Be-doped BAs (10^18.6 cm⁻³) grown at 900 °C with an anion share of 0.4 / VASP (PBEsol with hybrid band edges) / log10 of the holes per cm³: 18.54 / supersaturation: -0.295 eV
tantalum-doped WS2 with a dopant concentration of 10^20.5 cm⁻³, annealed at 425 °C after growth at 1100 °C, an anion share of 0.75 and a hydrogen partial pressure of 10^−3.5 bar / our DFT code (r²SCAN) (remark: hydrogen from H2 or its compound with the anion, whichever gives it the lower chemical potential) / log10 of the holes per cm³: 20.50 / log10 of the solubility per cm³: 20.82 / supersaturation: -0.237 eV
phosphorus-doped GaSe with a dopant concentration of 10^20.7 cm⁻³, annealed at 500 °C after growth at 500 °C, an anion share of 1 and a hydrogen partial pressure of 10^0 bar / VASP (PBEsol with hybrid band edges) / log10 of the holes per cm³: 19.31 / log10 of the compensating charge per cm³: 16.1 / supersaturation: 0.464 eV
Si:Ga ([Ga] = 10^19.85 cm⁻³) grown at 900 °C / VASP (PBEsol with hybrid band edges) / log10 of the holes per cm³: 19.85 / log10 of the solubility per cm³: 19.47 / supersaturation: 0.179 eV
CuI–CuBr alloy (20% CuBr) doped with Li to 10^16.5 cm⁻³ and grown at 260 °C at anion share 0.92 / VASP (PBEsol with hybrid band edges) / log10 of the holes per cm³: 18.82 / log10 of the compensating charge per cm³: 17.46
4H-SiC crystal grown at 2200 °C (anion share 1) with Al incorporated at 10^20.15 cm⁻³ / VASP (PBEsol) / log10 of the holes per cm³: 19.66 / log10 of the compensating charge per cm³: 16.11 / supersaturation: -0.562 eV
GaAs, doped with 10^17.4 cm⁻³ Mg, grown at 600 °C with anion share 0.5 / VASP (PBEsol with hybrid band edges) / log10 of the holes per cm³: 17.36 / log10 of the compensating charge per cm³: 12.82 / supersaturation: -0.174 eV
arsenic-doped ZnTe with a dopant concentration of 10^18.2 cm⁻³, annealed at 250 °C after growth at 500 °C, an anion share of 0.51 and a hydrogen partial pressure of 10^−1 bar / HSE (33% exact exchange) defect energies in mass action / log10 of the holes per cm³: 18.03
GaP incorporating 20% GaAs and 10^19.2 beryllium atoms per cm³, grown at 1000 °C with anion share 0 under a hydrogen pressure of 10^−1.5 bar and subsequently heat-treated at 375 °C / VASP (PBEsol with hybrid band edges) / log10 of the holes per cm³: 19.10 / log10 of the compensating charge per cm³: 18.18 / log10 of the solubility per cm³: 19.62 / supersaturation: -0.105 eV
sodium-doped SnS with a dopant concentration of 10^19.72 cm⁻³, annealed at 250 °C after growth at 550 °C, an anion share of 1 and a hydrogen partial pressure of 10^−2 bar / HSE (33% exact exchange) defect energies in mass action (remark: hydrogen from H2 or its compound with the anion, whichever gives it the lower chemical potential) / log10 of the holes per cm³: 19.74 / log10 of the compensating charge per cm³: 15.73 / supersaturation: -0.0662 eV
10^18.1 cm⁻³ Al-doped Ge after growth at 650 °C in 10^−1 bar of hydrogen followed by an anneal at 300 °C / VASP (PBEsol with hybrid band edges) / log10 of the holes per cm³: 18.10
Si–27% Ge alloy with aluminum doping of 10^20.2 cm⁻³, grown at 600 °C under a hydrogen partial pressure of 10^−1 bar and post-annealed at 300 °C / VASP (PBEsol with hybrid band edges) / log10 of the holes per cm³: 20.02 / supersaturation: 0.576 eV
10^20.11 cm⁻³ Ga-doped Ge–10 at.% Si grown at a temperature of 600 °C / our DFT code (r²SCAN) / log10 of the holes per cm³: 20.11 / supersaturation: -0.376 eV
InAs incorporating 47% GaAs and 10^19.2 beryllium atoms per cm³, grown at 500 °C with anion share 0.2 under a hydrogen pressure of 10^−1 bar and subsequently heat-treated at 400 °C / VASP (PBEsol with hybrid band edges) / log10 of the holes per cm³: 19.03 / acceptor level: 0.0173 eV / log10 of the compensating charge per cm³: 18.27 / log10 of the solubility per cm³: 18.39 / supersaturation: 0.209 eV
GaSb, doped with 10^16.5 cm⁻³ Si and 10^17.5 cm⁻³ O, grown at 700 °C with anion share 0.5 / VASP (PBEsol) / log10 of the holes per cm³: 19.55 / supersaturation: 0.982 eV
Na-doped SnSe (10^16 cm⁻³) grown at 540 °C with an anion share of 1 / VASP (PBEsol) / log10 of the holes per cm³: 20.19 / log10 of the compensating charge per cm³: 14.01
CuI–CuBr alloy (40% CuBr) doped with Li to 10^18.5 cm⁻³ and grown at 275 °C at anion share 1 / VASP (PBEsol with hybrid band edges) / log10 of the holes per cm³: 18.62 / log10 of the compensating charge per cm³: 17.98
magnesium-doped AlSb with a dopant concentration of 10^17.6 cm⁻³, annealed at 450 °C after growth at 540 °C, an anion share of 0.3 and a hydrogen partial pressure of 10^−1 bar / our DFT code (r²SCAN) / log10 of the holes per cm³: 17.53 / supersaturation: -0.461 eV
CuAlS2 doped to 10^16 cm⁻³ with zinc and prepared at a growth temperature of 950 °C, a copper share of 1 and an anion share of 1 / VASP (PBEsol with hybrid band edges) / log10 of the holes per cm³: 16.03 / log10 of the solubility per cm³: 21.06 / supersaturation: -1.36 eV
P-doped ZnTe (10^19.8 cm⁻³) grown at 1000 °C with an anion share of 0.1 / VASP (PBEsol with hybrid band edges) / log10 of the holes per cm³: 19.65 / acceptor level: 0.0447 eV / log10 of the compensating charge per cm³: 19.24 / supersaturation: 0.136 eV
CuGaO2 doped to 10^18.5 cm⁻³ with magnesium and prepared at a growth temperature of 1100 °C, a copper share of 0.5 and an anion share of 0.8 / VASP (PBEsol) / log10 of the holes per cm³: 20.44
GaSb incorporating 45% GaAs and 10^17.8 zinc atoms per cm³, grown at 450 °C with anion share 0.5 under a hydrogen pressure of 10^−1 bar and subsequently heat-treated at 450 °C / HSE (33% exact exchange) defect energies in mass action / log10 of the holes per cm³: 17.75 / supersaturation: -0.638 eV
4H-SiC, doped with 10^19.4 cm⁻³ Al and 10^19.4 cm⁻³ Ge, grown at 1700 °C with anion share 0.9 and 10^−1 bar of hydrogen / VASP (PBEsol with hybrid band edges) (remark: hydrogen from H2 or its compound with the anion, whichever gives it the lower chemical potential) / log10 of the holes per cm³: 17.02 / log10 of the compensating charge per cm³: 16.48 / supersaturation: -0.146 eV
Zn-doped GaAs (10^19.91 cm⁻³) grown at 900 °C with an anion share of 0.6 / our DFT code (r²SCAN) / log10 of the holes per cm³: 19.91 / acceptor level: 0.0222 eV / log10 of the compensating charge per cm³: 14.88 / supersaturation: -0.478 eV